Compound	Space group	System	Method	Remark	Result
tantalum trialuminide (TaAl3)	I4/mmm, no. 139	D0₂₂, [110] uniaxial compression, all other stress components zero	DFT-PBEsol	past the first instability in r2SCAN	compressive load per unit instantaneous area at 26% axial shortening 265.0 GPa; compressive load per unit instantaneous area at 28% axial shortening 313.7 GPa; compressive load per unit instantaneous area at 30% axial shortening 367.0 GPa
perovskite SrZrO3 with 1 Sc for Zr and 1 interstitial H in 8 formula units	-	lowest arrangement found, stress-free, space group P1	DFT-PBEsol	not checked against measurements	minimum Γ-point optical phonon wavenumber (41-atom cell, without LO/TO splitting) 71 1/cm; highest optic-mode wavenumber at the Brillouin-zone centre (cell of 41 atoms, LO–TO splitting omitted) 3107 1/cm
amorphous ternary oxide containing indium and zinc in a mole ratio of 1 to 1	-	Zn atom (bonded to 4 O and 1 H; to 4 O without the defect; 1.74 Å from the defect) at an O vacancy holding one H (charge -1; as H on metal; the missing O was bonded to 1 In and 2 Zn; nearest metals Zn at 1.7 Å, Zn at 1.9 Å, In at 2.1 Å, Zn at 3.3 Å and Zn at 3.5 Å)	HSE06 on r2SCAN geometries	such values missed their lab check; a learned potential made the glass; it may ionize in a larger cell; metals trap two of the electrons, and in HSE06 such forms are almost never as stable as charge +1	zinc-67 quadrupolar coupling C_Q -23.8 MHz
2H-WS2 (P63/mmc) with 6.25% of the S atoms replaced by Se (2.3×10²¹ cm⁻³)	-	non-SOC calculation, bulk layered phase, ordered array of charge-neutral dopants, undoped lattice constants from r2SCAN+rVV10	LAK on r2SCAN+rVV10 geometries	not checked against measurements	doped-to-undoped conduction band velocity ratio at the filling level for one electron per dopant, corrected for supercell band folding 1.04; spectral weight of the unfolded conduction band at the level corresponding to one electron per dopant 99 %; Se character of the conduction band at the Fermi level corresponding to one electron per dopant 2.7 %; fraction of the conduction band on the replaced host atom prior to doping, at the filling level for one electron per dopant 2.6 %
β-Si3N4(0001) with 6.0 NH2 and 6.0 NH per nm²	-	etch step (*N)2(*NH)Ge(NH2) + HCl(g) → (*N)2(*NH)GeCl + NH3(g) (HCl replacing NH2; Ge in place of the reacting Si atom), 1.50 nm² cell	r2SCAN+rVV10	this method missed its lab check on barriers; a higher saddle may lie on the way; a proton is already shared or passed in the adsorbed state; the saddle covers only a later part of the step	Ea (from the adsorbed state) 1.28 eV; ΔE_overall (maximum of later-state minus earlier-state energy, incl. desorption) 1.28 eV
reactant-complex minimum on the gas-phase potential energy surface for the protolysis GaF3 + CH3C(O)OH → Ga(CH3C(O)O)F2 + HF	-	spin singlet	PW6B95-D3(BJ)//ωB97X-D3(BJ)	not checked against measurements	relative enthalpy at 298 K (vs. separated reactants) -151.1 kJ/mol
bare Ir(111)	-	ordered monolayer of the alkyne C20H38 (R-C≡CH → RCC* + ½ H2, R = octadecyl), 4.49 molecules per nm², 2 per cell	r2SCAN+rVV10 on rev-vdW-DF2 geometries	not checked against measurements	φ (uncoated substrate) 5.64 eV
beta-gallium sesquioxide	C2/m, no. 12	C substituting for O adjacent to Zn substituting for Ga, charge 0, spin 1/2, on the Ga site with 4 O at a mean 1.84 Å and the O site with 3 Ga at a mean 1.87 Å, about C1 symmetry, nucleus: Ga with 4 O at 1.81 to 2.00 Å, 2.85 Å from the atom with the most spin	DFT-HSE06	the isotropic part lacks core polarization	smallest-magnitude principal value of the ⁶⁹Ga hyperfine tensor 19.1 MHz; intermediate-magnitude principal value of the ⁶⁹Ga hyperfine tensor 19.4 MHz; gallium-69 hyperfine parameter along the principal axis of strongest coupling 23.8 MHz
ordered Hf0.5Zr0.5O2	Cmmm, no. 65	Rh substituting for Hf, under the most favourable growth conditions for the dopant, Δμ_Rh = -0.32 eV and Δμ_Hf = -8.85 eV relative to the elemental phases	r2SCAN with HSE06 band edges	the host itself is unstable; the chemical potentials are unsure; not checked against measurements	defect formation energy of the +2 charge state for EF at the valence band edge -0.80 eV; defect formation energy of the +1 charge state for EF at the valence band edge -0.19 eV; defect formation energy of the 0 charge state for EF at the valence band edge 1.08 eV; defect formation energy of the -1 charge state for EF at the valence band edge 2.97 eV; defect formation energy of the -2 charge state for EF at the valence band edge 6.86 eV; defect formation energy of the -3 charge state for EF at the valence band edge 11.09 eV
CH3I(ads) → CH3(ads) + I(ads) on the Pt(111) surface	-	-	RPBE//rev-vdW-DF2	-	reaction barrier measured from the adsorbed reactant 0.86 eV; energy of the activated complex relative to the reactant in the gas phase 0.60 eV
α-quartz SiO2(10-10) with 7.6 vicinal silanols per nm², after adsorbing 3.1 HCl per nm²	-	1.31 nm² cell	HSE06//r2SCAN+rVV10	-	E_HOMO of the slab's top half (vs. vacuum level) -9.10 eV; LUMO energy of the top half of the slab with respect to the vacuum level -1.49 eV
P63mc phase of ZnO incorporating 2.6×10²¹ Ti atoms per cm³ in place of 6.25% of its Zn atoms	-	neutral dopant superlattice, lattice fixed at the undoped r2SCAN value, Cs site, without SOC	DFT-r2SCAN	not checked against measurements; another form is close in energy, and other methods may prefer it	EV(doped) − EV(undoped) with the host cores aligned -0.023 eV; spectral weight PKm(k) of the valence band edge state 74 %; Ti contribution to the valence band maximum 0.2 %; VBM exchange splitting ΔEex (minority − majority) 0.002 eV; CBM energy of the doped crystal relative to the pristine CBM, after alignment at the host cores 0.006 eV; Bloch character retained by the conduction band edge 96 %